Calculated properties

An O atom (bonded to 3 Ga; 3.61 Å from the defect) at interstitial H (charge -1; as a hydroxyl; nearest metals Ga at 2.4 Å, Ga at 2.5 Å, Ga at 2.8 Å, Ga at 3.0 Å and Ga at 3.2 Å) in amorphous gallium zinc oxide with an atomic Ga:Zn ratio of 5:1 was studied in LAK on r²SCAN geometries (remark: such values missed their lab check; a learned potential made the glass; metals trap two of the electrons; includes a lasting rearrangement of the glass), where its ¹⁷O quadrupolar coupling constant C_Q equals 4.90 MHz. Within HSE06, the point defect Mo(Sn) in rutile tin dioxide (charge 0, spin 1, about C2h symmetry, nucleus: Mo with 6 O at 2.01 to 2.06 Å, part of the defect and with the most spin) (remark: transition-metal guests' couplings missed their lab check; the orbital term is left out, and may be large) is found to have an A_iso(⁹⁵Mo) of 78.3 MHz and a molybdenum-95 axial hyperfine coupling b (A∥ = a + 2b) of -14.4 MHz. Within r²SCAN+rVV10, the removal of one surface atom as NH3(g) on β-Si₃N₄(101̄0) terminated with 4.5 NH₂ and 4.5 NH per nm², at an adsorbed HF coverage of 6.0 per nm² (1.32 nm^2 surface supercell) (remark: not checked against measurements; an upper bound) is found to have a ΔE_rem (minimum over sites found, any ligands supplied by the surface) of 0.47 eV. Within harmonic transition-state theory on rev-vdW-DF2, the reaction Si3H8* → SiH3SiHSiH3* + H* on Si-terminated C54-TiSi2(111) precovered with 4.4 CH3CH(CH3)O per nm² (1.36 nm² cell) (remark: this method missed its lab check on clean surfaces' barriers; the layer has a lower arrangement that the search missed; the surface itself rearranges; counts from the reactant's rearranged layer; the top may be too high, as its layer is in a higher form than the reactant's; the search may have missed a lower arrangement of the layer) is found to have a log10 of the probability of reaction per impinging gas molecule at 300 °C, provided the layer does not block it of -21.3. Within r²SCAN+rVV10, the etch step F2(g) → F (on a further Si) + F (on the site's neighbour Si and the site's own Si), with the surface's Si-Si (the named bond) parted (the first reaction of F2 near the Si-Si back bond of (*Si)2(*SiF)SiF; biaxially strained by -2%) on Si(100)(2×1) with two F atoms per dimer (one on each Si) (supercell cross-section 1.14 nm²) (remark: its k-points omit Γ, so the gap may be too wide) is found to have a calculated initial thin-slab band gap including surface states of 1.41 eV, a calculated electronic band gap of the thin slab in the transition structure, with surface states included of 0.26 eV and a calculated electronic band gap of the product-adsorbed thin slab, with surface states included of 1.24 eV. The band of the bend of OH bonded to two Hf (the 3rd highest in wavenumber of 5 such; one mode per cell) at the reacting site before the step O-HfCl3* + H2O → O-HfCl2(OH)* + HCl (earlier: HfCl4 binds at O-H and loses Cl as HCl) on a-HfO₂ with 6.7 surface OH sites per nm² (supercell cross-section 1.2 nm²) was studied in r²SCAN+rVV10 (remark: such values missed their lab check in r2SCAN+rVV10; one small patch, and a learned potential made the glass), where its harm. freq. equals 881 cm^-1 and its harmonic wavenumber ν̃ of the deuterated analogue (D instead of H) equals 676 cm^-1. trivalent Si center back-bonded to two Si atoms and one O atom near the Si(001)/HfO₂ interface (0.4 Å into the Si from interface 1, the upper (001) face of Si against HfO2, total charge 0, reaction: Si-F + H2O → Si-OH + HF) was studied in HSE06 + transition-state theory with a kT/h prefactor (remark: one path at one site in one model; an end point may not be fully relaxed; more than one step, with one saddle converged; not checked against measurements), where its common logarithm of the forward rate coefficient in s⁻¹, with zero-point correction, at 125 °C equals 4.5 and its common logarithm of the forward rate coefficient in s⁻¹, with zero-point correction, at 400 °C equals 8.2. The band of the symmetric Si-C stretch of CH3 bonded to Si (mixed with the Si-C stretch of CH3 bonded to Mg and Si; one mode per cell) at the reacting site after the step SiMe3(NMe2) → SiMe3* + NMe2* on bare MgO(100) (supercell cross-section 1.4 nm²) was studied in r²SCAN+rVV10 (remark: such values missed their lab check in r2SCAN+rVV10; the product may have lower forms), where its harm. freq. equals 639 cm^-1. B on Si's site next to S on O's site in α-quartz SiO2 [P3221] (charge 0, spin 1/2, about C1 symmetry, nucleus: O with 2 Si at 1.61 Å, 3.19 Å from the atom with the most spin) was studied in HSE06, where its PAW-sphere p spin population of the atom equals 0.008 electrons. Within HISS, the point defect Y(Ge) in rutile germanium dioxide [P4₂/mnm, #136] (net magnetization 1 μB (q = 0), 0 μB (q = -1)) (remark: such barriers missed their lab check, and real ones can be far lower) is found to have a classical thermal barrier for electron capture from the 1D configuration-coordinate model, starting charge state 0 of 1.07 eV. Within rev-vdW-DF2, the step in which adsorbed HCOOH and adsorbed Br react to give adsorbed HCOO and adsorbed HBr on W(110) is found to have a r(O···H) of the scissile bond in the transition structure of 2.54 Å, a dTS(H-Br), forming bond of 1.46 Å, an imaginary frequency of the transition state (magnitude, rigid slab) of 108 cm^-1, a Bader charge on the adsorbate in the transition state (net) of -1.39 e and a ZPE correction to Ea,fwd of -0.14 eV. Within HSE06, interstitial O near the interface of orthorhombic HfO2(100) on amorphous SiO2 (5.6 Å into the orthorhombic HfO2 from interface 2, bonded to 3 Hf + 1 O at charge 0, bonded to 3 Hf at charge -2) (remark: one site in one model; this method missed its lab check) is found to have an effective Hubbard correlation energy U of the defect at charge -1 of -1.08 eV. the reaction SiBrCl3* → SiBrCl2* + Cl* on Si-terminated ZrSi2(021) (axes c < a < b) was studied in rev-vdW-DF2 (remark: this method missed its lab check; DFT didn't follow the whole path), where its intrinsic activation energy of the surface step, from the adsorbed reactant equals 0.22 eV and its ETS − E(gas-phase reactant) equals -0.18 eV. Within HSE06 on r²SCAN geometries, an O atom (bonded to 1 In and 2 Ga; 2.87 Å from the defect) at an O vacancy holding two H (charge 0; as two H on metals; the missing O was bonded to 1 In and 2 Ga; nearest metals Ga at 1.9 Å, Ga at 2.0 Å, In at 2.5 Å, In at 3.1 Å and In at 3.3 Å) in amorphous indium gallium oxide with an atomic In:Ga ratio of 2:1 (remark: such values missed their lab check; a learned potential made the glass) is found to have a ¹⁷O quadrupolar coupling constant C_Q of 5.68 MHz. An In atom (bonded to 6 O; 3.59 Å from the defect) at interstitial H (charge +1; as a hydroxyl; nearest metals Zn at 2.4 Å, Ga at 2.7 Å, Zn at 2.8 Å, Ga at 2.8 Å and Zn at 2.9 Å) in amorphous InGaZnO4 of low density (5.53 g/cm³) was studied in HSE06 on r²SCAN geometries (remark: such values missed their lab check, which had only other elements; a learned potential made the glass), where its ¹¹⁵In quadrupolar coupling constant C_Q equals 187 MHz. initially bare rutile TiO2(110), after replacing 3.5 O per nm² by S (1.15 nm^2 surface supercell) was studied in HSE06//r²SCAN+rVV10 (remark: sensitive to the slab's thickness), where its highest occupied state of the slab's upper half relative to the vacuum level equals -7.33 eV and its LUMO energy of the top half of the slab with respect to the vacuum level equals -5.12 eV. interstitial O near the interface of amorphous Al2O3 on amorphous In3GaZn2O8 (2.9 Å into the amorphous Al2O3 from interface 2, bonded to 2 Al + 1 In at charge +2, bonded to 2 Al + 1 Zn at charge -2) was studied in HSE06 (remark: one site in one model; the defect moves or rebonds away from this site; this method missed its lab check; includes rebonding), where its vertical charge transition level above the VBM of amorphous In₃GaZn₂O₈ (charge +1 → 0) equals 2.84 eV, its Franck-Condon relaxation energy in charge state 0 after the vertical transition from +1 equals 1.93 eV and its mass-weighted distortion ΔQ (+1/0) equals 6.6 amu^½ Å. Lanthanum diffusion via vacancies in HfB₂ (hafnium diboride) [P6/mmm, #191] (substituting for Hf, as a complex with a vacant Hf site) was studied in PBEsol on r²SCAN geometries (remark: not checked against measurements; may not be converged with the cell's size), where its solute–vacancy binding energy (positive = attractive) equals -0.06 eV. The nearest metal to an H on metal at an O vacancy holding one H (charge -1; with two electrons trapped on metals) in amorphous In-Ga-Zn oxide (In:Ga:Zn = 2:1:2) was studied in r²SCAN (remark: such values missed their lab check; a learned potential made the glass; some sites may ionize in a larger cell; most sites are probably less stable than at charge +1), where its mean absolute ⁶⁷Zn quadrupolar coupling constant C_Q over 7 sites where that atom is Zn equals 24.2 MHz, its 7-site minimum of the magnitude of C_Q = eQV_zz/h for Zn-67 where the atom in question is Zn equals 7.8 MHz, its maximum magnitude of the ⁶⁷Zn quadrupolar coupling constant C_Q over 7 sites where that atom is Zn equals 31.6 MHz and its variability (1 SD) in the magnitude of the ⁶⁷Zn QCC (C_Q) across 7 Zn-occupied sites equals 9.4 MHz. Within PBEsol on rescaled r²SCAN geometries, interstitial Cl in TiAlN2 [I41/amd] (another low site, Cl takes a site of N and pushes that atom out, Cl next to 3 Al and 3 Ti and 5 N, host N displaced off the lattice sites, 0.10 Å from the nearest ideal N site) (remark: not checked against measurements; the small cell strains the interstitial, raising its energy) is found to have an energy relative to r2SCAN's most stable site (Cl next to 3 Al, 3 Ti and 5 N, host N displaced off the lattice sites), without zero-point energy of 0.01 eV. An O atom (bonded to 4 In; 3.57 Å from the defect) at interstitial H (charge -1; as a hydroxyl; nearest metals In at 2.5 Å, In at 2.5 Å, In at 2.6 Å, In at 2.8 Å and In at 3.2 Å) in amorphous indium gallium oxide with an atomic In:Ga ratio of 3:1 was studied in r²SCAN (remark: not checked against measurements; a learned potential made the glass; metals trap two of the electrons, and in HSE06 such forms are almost never as stable as charge +1; includes a lasting rearrangement of the glass; without the cell's charged background, about 0.2 eV higher per unit of positive charge; with the core hole its sign may differ), where its initial-state O 1s core-level binding energy shift relative to the O average in the defect-free film equals -0.09 eV and its O 1s BE shift (initial state only, same atom, defective minus pristine) equals 0.03 eV. Within HSE06 on r²SCAN geometries, a Zn atom (bonded to 4 O; 3.00 Å from the defect) at an O vacancy with one H 4.0 Å away (charge -1; as H on metal; the missing O was bonded to 2 In and 2 Zn; the metals nearest to the vacant site are In at 1.3 Å, In at 1.7 Å, In at 2.8 Å, Zn at 3.8 Å and Ga at 3.8 Å) in amorphous In-Ga-Zn oxide (In:Ga:Zn = 3:1:2) (remark: such values missed their lab check; a learned potential made the glass; metals trap two of the electrons, and in HSE06 such forms are almost never as stable as charge +1) is found to have a nuclear quadrupole coupling constant C_Q of ⁶⁷Zn of -10.7 MHz. Within LAK on r²SCAN geometries, an O atom (bonded to 2 Ga and 2 Zn; 2.03 Å from the defect) at an O vacancy (charge +2; the missing O was bonded to 1 Ga and 3 Zn; nearest metals Zn at 2.1 Å, Ga at 2.3 Å, Zn at 2.5 Å, Zn at 2.7 Å and Zn at 2.9 Å) in amorphous gallium zinc oxide with an atomic Ga:Zn ratio of 1:2 (remark: such values missed their lab check; a learned potential made the glass; includes a lasting rearrangement of the glass) is found to have a ¹⁷O quadrupolar coupling constant C_Q of 4.39 MHz. a bilayer of α-In2Se3-type In2S3 (fourfold side up) on α-In2Se3-type In2S3 (fourfold side down) sliding from AbBcA BaCcB to AbBcA CbAaC stacking (at +2% biaxial strain, sites lettered from the bottom, anions in capitals) was studied in LDA (remark: not checked against measurements; a change to the β form may be easier than sliding), where its barrier height along the sliding path equals 27.35 meV per unit cell and its area-normalised energy barrier to interlayer sliding equals 2.075 meV/Å^2. Within HSE06, W on In's site in InAlP2 [P-4m2] (remark: a charge may not be stable) is found to have a highest stable charge state of 2 e. An O atom (bonded to 2 Ga and 1 Zn; 3.21 Å from the defect) at interstitial H (charge -1; as H on metal; nearest metals Ga at 1.6 Å, Zn at 1.8 Å, Ga at 2.9 Å, Ga at 3.2 Å and Zn at 3.2 Å) in amorphous gallium zinc oxide with an atomic Ga:Zn ratio of 2:1 was studied in HSE06 on r²SCAN geometries (remark: such values missed their lab check; a learned potential made the glass; usually not the lowest form at this charge), where its ¹⁷O quadrupolar coupling constant C_Q equals 6.09 MHz. A surface O atom (bonded to 2 Ta, and to Al of the adsorbate; 2.5 Å below the adsorbate-free surface's top heavy atom) beside the adsorbed product of the step O-H* + O-AlEt2* → (O)2AlEt* + C2H6 (earlier: AlEt3 monomer binds at O-H and loses Et as C2H6) on amorphous Ta₂O₅ surface with OH at an areal density of 4.7 nm⁻² (areal coverage of 0.79 per square nanometer) was studied in r²SCAN ΔSCF on r²SCAN+rVV10 geometries (remark: its lab check passed, but had no case like this; one small patch, and a learned potential made the glass; the surface is metastable, as it has a lower form; the product may have lower forms), where its binding energy Eb of the oxygen 1s level with respect to the vacuum level of the surface without adsorbates (calibrated to one measured line) equals 536.02 eV, its O 1s relative binding energy (substrate line set to zero) equals 0.79 eV, its initial-state O 1s chemical shift referenced to the substrate signal equals 0.50 eV and its relaxation contribution to the O 1s chemical shift with respect to the substrate peak equals 0.29 eV. Ge on Al's site next to a vacancy of N in wurtzite AlN [P63mc] (charge -1, spin 1/2, about Cs symmetry, nucleus: Al with 3 N at 1.92 to 1.96 Å, 2.77 Å from the atom with the most spin, mean of 2 alike) was studied in HSE06 (remark: this charge is never the stable one; the isotropic part lacks core polarization), where its aluminum-27 A-tensor principal value closest to zero equals 290 MHz, its principal ²⁷Al hyperfine coupling of second-largest magnitude equals 298 MHz and its aluminum-27 A-tensor principal value with the largest magnitude equals 348 MHz. Within HSE06, an adatom of Te on free-standing monolayer 2H-WSe2 (remark: not checked against measurements) is found to have a binding energy of the free neutral atom to the sheet (positive if bound) of 0.57 eV. the reaction Ru(chd)(CO)3* → Ru(CO)3* + chd* on Ru(10-15) precovered with 5.9 NH per nm² (1.69 nm² cell, chd: 1,3-cyclohexadiene) was studied in harmonic transition-state theory on RPBE//rev-vdW-DF2 (remark: the layer rearranges into a higher form than its reference, and a lower one may exist; an adsorbed state may be short-lived; the search may have missed a lower arrangement of the layer; DFT didn't follow the whole path; may be too fast, as any rise to the separated fragments isn't counted), where its lg(k_fwd/s⁻¹) at 200 °C equals -7.6, its lg(k_fwd/s⁻¹) at 300 °C equals -4.0 and its lg(k_fwd/s⁻¹) at 400 °C equals -1.5. Within ωB97M-V/C-PCM//B3LYP-D4, the aqueous cleavage of the Si-O bond of Si(OH)2-O in the ring Si(OH)2O(SiH2O)2 (a cluster model of strained SiO2) by H3PO4 with H3O⁺ (3 further explicit waters, etchant at 1 mol/L, its parts already together, associative path) (remark: this method missed its lab check) is found to have a Gibbs free energy of the product complex relative to the separated reactants at 25 °C of 22.5 kJ/mol. Within r²SCAN, the 16 O atoms (those within 4 Å of the defect) at an O vacancy with one H 2.5 Å away (charge -1; as H on metal; the missing O was bonded to 1 Ga and 3 Zn; the metals nearest to the vacant site are Ga at 1.6 Å, Zn at 1.6 Å, Zn at 1.7 Å, Zn at 2.5 Å and Ga at 3.2 Å) in amorphous Ga-Zn oxide (Ga:Zn = 1:5) (remark: not checked against measurements; a learned potential made the glass; metals trap two of the electrons, and in HSE06 such forms are almost never as stable as charge +1; without the cell's charged background, about 0.2 eV higher per unit of positive charge) is found to have an average defect-induced change in the initial-state O 1s binding energy of the same atoms of -0.14 eV.